Calculated properties

GeSi3 (Cm)
functional: r2SCAN
incompressibility: 91 GPa

RuAsP (Pmn21, no. 31)
functional: MACE-MPA-0 (machine-learned potential)
incompressibility: 181 GPa

CuPt3Al12 (Im-3m, no. 229)
functional: PET-OMat-S (machine-learned potential)
incompressibility: 127 GPa

ScInN2 (C2/m)
functional: PET-OMat-S (machine-learned potential)
incompressibility: 177 GPa